[transition-state theory on rev-vdW-DF2//r2SCAN+rVV10] amorphous HfO2 surface with an OH density of 6.7 nm⁻², reaction Hf(NMe2)4 → HfC8H24N4(H)* (in which the surface's O-H bond parts, with what it took from the surface in brackets; Hf(NMe2)4 = tetrakis(dimethylamido)hafnium) at a full inhibitor layer of (dimethylamino)dimethyl(3,3,3-trifluoropropyl)silane (bound by SiMe2(C2H4CF3)(NMe2) + H* → SiC5H10F3* + C2H7N; 1.7 per nm²), 1.19 nm² cell, gas at 10 Pa (remark: not checked against measurements; a product has no bond to the surface, and might desorb; one patch of a glass that a learned potential made; the product can fall back, so it assumes a further step that takes 1 s; with estimated vibrations): log10 of the net rate per site in s⁻¹, ignoring competing reactions (150 °C) = -21.3, log10 of the net rate per site in s⁻¹, ignoring competing reactions (250 °C) = -21.2, log10 of the net rate per site in s⁻¹, ignoring competing reactions (350 °C) = -21.1